Simulation summary

We ran HSE06 on the (001) surface of Ru4Ni (Immm) (13.1 Å film) and found that its workfunction is 4.33 eV.
When the (001) surface of BaCuBSe3 (C2/m) (21.2 Å film) is calculated with HSE06, the theoretical lowest direct bandgap is 1.831 eV.
We ran r2SCAN on the (101) Pt4Ag surface (I4/m) (9.9-Å-thick slab) and found that its surface energy σ is 1.99 J/m².
When an Al-on-Si substitution in pentatitanium trisilicide (Ti5Si3) (P63/mcm) (substituted fraction x = 1/18) is calculated with PBEsol, the substitution energy is 1.57 eV.
When a Pt-on-Co substitution (site 1 of 3) in Sc6IrCo5 (C2/m) (substituted fraction x = 1/15) is calculated with PBEsol, the electronic density of states near the Fermi level (within about 0.4 eV) is 0.505 states/eV per atom, the spin polarisation of the electronic states near the Fermi level is 10.33 % and the largest local spin magnetic moment μ_spin is 0.333 Bohr magnetons.
We ran PBEsol on Ta6FeIr (Pm-3) and found that its bulk modulus K is 247 GPa.
We ran SevenNet-l3i5 (machine-learned potential) on Rh3Sn (I4/mmm) and found that its volume per atom is 15.7 Å³/atom.
When Na substituting for Li in LiRuO3 (R-3c) (1 in 8) is calculated with WC (remark: doubtful: a missing or small moment may come from starting with too little spin, or none), the electronic density of states near the Fermi level (within about 0.4 eV) is 0.623 states/eV per atom.